HSE06 ΔSCF on r2SCAN+rVV10 geometries run on β-Si3N4(0001) with 6.0 NH2 and 6.0 NH per nm², C atom (in a molecule with no bond to the surface; bonded to O and 2 C; one of 2 alike) of intact adsorbed 2,2,6,6-tetramethyl-3,5-heptanedione (enol), coverage 0.67 per nm² (remark: not checked against measurements; less sure, as electrons probably drifted into a level that the hole pulls down) finished: core-level C 1s binding-energy shift (relative to C bonded to O and 2 C in gaseous Hthd, a mean over 2 such atoms) = -0.65 eV
PBEsol ΔSCF on r2SCAN+rVV10 geometries run on trimethylsilylated α-cristobalite SiO2(101) (2.4 OSiMe3/nm², 2.4 OH/nm²), C atom (in a molecule with no bond to the surface; bonded to 3 F and C) of intact adsorbed CF3COOH, coverage 0.61 per nm² (remark: not checked against measurements; one of several forms of this termination; at best metastable, as a reacted form is lower) finished: C 1s binding energy shift relative to C bonded to 3 F and C in gas-phase CF3COOH = -1.27 eV
r2SCAN ΔSCF on r2SCAN+rVV10 geometries run on OH-terminated amorphous InGaZnO4 (6.9 OH nm⁻²), C atom (in a molecule with no bond to the surface; bonded to H, 2 C and Ru; one of 10 alike) of intact adsorbed RuCp2, coverage 0.86 per nm² (remark: not checked against measurements; one small patch, and a learned potential made the glass; the surface is metastable, as it has a lower form) finished: core-level C 1s binding-energy shift (relative to C bonded to H, 2 C and Ru in gaseous RuCp2) = -0.49 eV, initial-state part of the C 1s shift (relative to C bonded to H, 2 C and Ru in gaseous RuCp2) = 0.32 eV, final-state (screening) part of the C 1s shift (relative to C bonded to H, 2 C and Ru in gaseous RuCp2) = -0.81 eV
RPBE ΔSCF on r2SCAN+rVV10 geometries run on pristine Mo(110), C atom (bonded to 3 H and Al) of intact adsorbed AlMeCl2, coverage 0.89 per nm² (remark: not checked against measurements; at best metastable, as a reacted form is lower; a charge-transfer final state, so the main line may lie higher) finished: core-level C 1s binding-energy shift (relative to C bonded to 3 H and Al in gaseous AlMeCl2, after adding the adsorbate-free surface's work function) = -2.47 eV